DFT results

Formula	Space group	Method	Result
Rb2HgGeSe4	I-42m	r²SCAN	mean electron effective mass 0.48 electron masses
WTi3Mo2C6 (tungsten titanium molybdenum carbide)	C2/m	GGA-PBEsol	bulk modulus 321 GPa